DFT results

Ba2Pd6As5 (I4/mmm) was studied in r2SCAN, where its formation energy per atom equals -0.7 eV per atom.